{"formula": "w-GaN:Sc with Sc at 12.5% of cation sites", "case": "zero stress, one Ga₄₂Sc₆N₄₈ SQS supercell, best unconstrained minimum-energy path found for switching 48 f.u.", "xc": "r²SCAN+rVV10", "volume per cation site (at the transition state) [Å³]": 23.88, "c/a ratio (at the transition state)": 1.634, "calculated band gap (at the transition state) [eV]": 2.38}
{"formula": "SiCl4 adsorbed on bare InP(110)", "case": "coverage 0.68 per nm², reacted: split into SiCl3 (on P) and Cl (on In), 1 Si-Cl bond opened", "xc": "rev-vdW-DF2//r²SCAN+rVV10", "remark": "the same calculation in r2SCAN+rVV10 missed its lab check; other products may be lower", "reactive adsorption energy from the gas (negative if exothermic) [eV]": -1.33}
{"formula": "rutile SnO₂", "case": "Znᵢ defect", "xc": "DD-RSH-CAM", "remark": "a further charge may be stable; a lower state may be missing; this method missed its lab check", "highest stable charge [e]": 2, "lowest stable charge [e]": 0.00}
{"formula": "alpha-quartz SiO₂", "sg": "P3₂21", "case": "(Kᵢ–B_Si) defect complex, charge 0, C1 symmetry, local vibrational mode: the 2nd highest of 2, in a phonon gap", "xc": "HSE06 at r²SCAN's lattice", "remark": "its lab check passed, but had no case like this; the structure may be metastable in r2SCAN; may lie within the host's longitudinal optical band", "harmonic wavenumber [cm-1]": 919}
{"formula": "the reaction Rh(cod)* + O* → Rh(cyclo[CH2CH2CHCHCH2CHCHCH])* + OH* on Rh(111)", "case": "cod: 1,5-cyclooctadiene", "xc": "r²SCAN+rVV10//rev-vdW-DF2", "remark": "the same calculation in rev-vdW-DF2 missed its lab check; the slab's lower magnetic state isn't used", "activation barrier from the separately adsorbed reactants [eV]": 1.39}
{"formula": "magnesium- and tin-codoped wurtzite GaN, with 4.17% and 4.17% of cation sites occupied, respectively", "case": "relaxed lattice parameters and positions (zero stress), one Ga₄₄Mg₂Sn₂N₄₈ SQS, no configurational averaging", "xc": "r²SCAN+rVV10", "remark": "not checked against measurements", "lattice constant a [Å]": 3.197, "lattice constant c [Å]": 5.199}
{"formula": "a-Si₃N₄ with 4.3 NH₂/nm² and 4.3 NH/nm²", "case": "full inhibitor layer of butyltrihydroxysilane (bound by Si(nBu)(OH)3 + NH2* → SiC4H11O3* + NH3), 3.4 molecules per nm² in a 1.16 nm² surface cell", "xc": "HSE06-D3(BJ)//r²SCAN+rVV10", "remark": "r2SCAN+rVV10 missed its lab check on layers' densities and losses; one patch of a glass that a learned potential made; the slab has a lower form", "mean reaction energy per molecule [eV]": -1.59, "reaction energy of putting back the most weakly held molecule [eV]": -1.65}
{"formula": "ScCl₃* → ScCl₂* + Cl* on H-precovered Al/Sc-terminated Al₃Sc(111) (10.3 H/nm²)", "case": "1.16 nm² of surface per periodic cell", "xc": "rev-vdW-DF2", "remark": "this method missed its lab check on clean surfaces' barriers; the barrier may be far too high, as the path may not begin at the reactant's lowest pose; the layer rearranges into a higher form than its reference, and a lower one may exist", "activation barrier from the adsorbed reactant [eV]": 0.82, "energy of the transition state relative to the gas-phase reactant [eV]": -1.61, "energy of the transition state less that on the clean surface, both relative to the gas [eV]": 0.67}